DFT results

We ran r2SCAN on hexagonal KTlHgF6 (P-6, No. 174) and found that its total magnetic moment per atom is 0.0 μ_B/atom.
When Mn2CoAl3 (P4/mmm) is calculated with r2SCAN, the total magnetic moment per atom is 0.0 μ_B/atom.
When orthorhombic CsBaF3 (Cmcm, No. 63) is calculated with r2SCAN, the total magnetic moment per atom is 0.0 μ_B/atom.
We ran r2SCAN+rVV10 on orthorhombic Tl2MgBr4 (Cmmm, No. 65) and found that its total magnetic moment per atom is 0.0 μ_B/atom.
We ran r2SCAN on tetragonal CaCdO2 (P4/mmm, No. 123) and found that its total magnetic moment per atom is 0.0 μ_B/atom.
When tetragonal ZnMnS2 (I-42d, No. 122) is calculated with PBE, the total magnetic moment per atom is 0.0 μ_B/atom.
When rhombohedral Ca5In2Te3Cl10 (R-3m, No. 166) is calculated with r2SCAN+rVV10, the total magnetic moment per atom is 0.0 μ_B/atom.
When monoclinic Gd2OCl4 (P21/m, No. 11) is calculated with r2SCAN, the total magnetic moment per atom is 0.0 μ_B/atom.
We ran HSEsol on trigonal SrZn2N2 (P-3m1, No. 164) and found that its total magnetic moment per atom is 0.0 μ_B/atom.
We ran r2SCAN+rVV10 on orthorhombic Sr3In2As4 (Pnnm, No. 58) and found that its total magnetic moment per atom is 0.0 μ_B/atom.
We ran r2SCAN+U on Cs2FeIF6 (P4/m) and found that its total magnetic moment per atom is 0.0 μ_B/atom.
When orthorhombic BaYbY2O5 (Cmcm, No. 63) is calculated with PBE, the total magnetic moment per atom is 0.0 μ_B/atom.
We ran r2SCAN on tetragonal ordered K0.5Li0.5N3 (I4/mcm, No. 140) and found that its total magnetic moment per atom is 0.0 μ_B/atom.
When trigonal Hf3Bi (P-3m1, No. 164) is calculated with r2SCAN+rVV10, the total magnetic moment per atom is 0.0 μ_B/atom.
When triclinic Cu2ZnSnSeS3 (P1, No. 1) is calculated with HSE06, the total magnetic moment per atom is 0.0 μ_B/atom.
We ran r2SCAN+rVV10 on defect chalcopyrite HgGa2Te4 and found that its total magnetic moment per atom is 0.0 μ_B/atom.
When monoclinic Bi2PoS2 (P21/c, No. 14) is calculated with r2SCAN+rVV10, the total magnetic moment per atom is 0.0 μ_B/atom.
We ran r2SCAN+U on dolomite-type SrSn(BO3)2 (R-3, No. 148) and found that its total magnetic moment per atom is 0.0 μ_B/atom.
We ran r2SCAN0 on orthorhombic TlCaHfF7 (Cmcm, No. 63) and found that its total magnetic moment per atom is 0.0 μ_B/atom.
We ran r2SCAN+rVV10 on TiOsS2I2 (Imm2) and found that its total magnetic moment per atom is 0.0 μ_B/atom.
When monoclinic Sr4CoFeN4 (Cm, No. 8) is calculated with r2SCAN, the total magnetic moment per atom is 0.0 μ_B/atom.
We ran r2SCAN+rVV10 on RbSbBr6 (R-3) and found that its total magnetic moment per atom is 0.0 μ_B/atom.
When orthorhombic NiHAsO4·H2O (Cmc21, No. 36) is calculated with r2SCAN+U, the total magnetic moment per atom is 0.0 μ_B/atom.
We ran HSEsol on tetragonal CdGeN2 (I-42d, No. 122) and found that its total magnetic moment per atom is 0.0 μ_B/atom.